When a Ga atom (bonded to 4 O; 3.61 Å from the defect) at an O vacancy (charge +2; the missing O was bonded to 1 Ga and 3 Zn; nearest metals Ga at 2.3 Å, Zn at 2.6 Å, Zn at 3.1 Å, Zn at 3.5 Å and Ga at 3.6 Å) in amorphous InGaZnO4 with a low mass density of 5.53 g cm⁻³ is calculated with r2SCAN (remark: not checked against measurements; a learned potential made the glass; without the cell's charged background, about 0.2 eV higher per unit of positive charge; with the core hole its sign may differ), the initial-state chemical shift of the Ga 1s binding energy from its mean in the defect-free film is 0.44 eV and the initial-state contribution to the Ga 1s binding energy shift, referenced to the same atom with no defect present is 0.44 eV. When the reaction O-[C3H9Si]* + HfCl4 → O-HfCl3* + [C3H9Si]Cl at a full inhibitor layer of (dimethylamino)trimethylsilane (bound by SiMe3(NMe2) + H* → SiC3H9* + C2H7N; 0.7 per nm²) on amorphous SiO2 with a methylated surface, used as a model of SiOCH, having 2.8 Si-CH3 and 1.4 OH per square nanometer (1.45 nm² supercell) is calculated with r2SCAN+rVV10 (remark: one patch of a glass that a learned potential made; the slab may have a lower form), the net Bader charge of the reacting O atom at the TS is -1.59 e, the net Bader charge of the reacting Si atom at the TS is 2.89 e, the net Bader charge of the reacting Hf atom at the TS is 2.47 e and the net Bader charge of the reacting Cl atom at the TS is -0.67 e. We ran HSE06 on Fe in an interstitial position in monoclinic hafnium oxide (charge -1, spin 1/2, about C1 symmetry, nucleus: Hf with 7 O at 2.04 to 2.25 Å, 4.43 Å from the atom with the most spin) (remark: hardly checked against measurements for such a metal; the orbital term is left out, and may be large; the isotropic part lacks core polarization) and found that its hafnium-177 hyperfine interaction tensor eigenvalue closest to zero is 9.51 MHz, its hafnium-177 hyperfine interaction tensor eigenvalue with the middle absolute value is 9.73 MHz and its largest-magnitude principal value of the ¹⁷⁷Hf hyperfine tensor is 12.2 MHz. We ran r2SCAN on r2SCAN+rVV10 geometries on a C atom (bonded to 2 H, O and C; C-O 1.50 Å, C-C 1.50 Å) of intact adsorbed Si(OEt)4 on bare Si(100), with buckled dimers (p(2×2)) (coverage 0.85 per nm²) (remark: at best metastable, as a reacted form is lower; less sure, as electrons probably drifted into a level that the hole pulls down) and found that its final-state partial charge on C from Bader analysis, including the charge of the core hole is -0.70 e and its adsorbate's uptake of Bader electrons in response to core ionisation (overstates the charge transfer) is 0.21. When the reaction BuNH2 → C4H10N* + H* (by N-H scission; BuNH2 = butylamine) on bare Mo(110) (1.12 nm² cell) is calculated with rev-vdW-DF2//r2SCAN+rVV10 (remark: r2SCAN+rVV10 missed its lab check on barriers), the ETS − EIS, with the adsorbed state as initial state (IS) is 0.79 eV and the apparent activation energy relative to the separated reactants is -0.72 eV. We ran rev-vdW-DF2 on SiH2OC(CH3)(CHC(CH3)(O))(ads) on Ru(10-15) (remark: this method missed its lab check; some starts fell apart, so it may be short-lived) and found that its E_f (vs. CH4(g), H2O(g), SiH4(g), H2(g)) is 0.72 eV. When the gas-phase DEA reaction HfCl3(NiPr2) + e⁻ → HfCl2(NiPr2)⁻ + Cl is calculated with PBE0-D3(BJ)//ωB97X-D3(BJ) (remark: not checked against measurements), the thermochemical onset at 0 K is 4.65 eV. We ran HSE06+rVV10 on r2SCAN+rVV10 geometries on isolated Ca atom on suspended pristine graphene (remark: not checked against measurements; assumes that the spin changes freely) and found that its penetration barrier through the sheet from the landing site is 12.02 eV.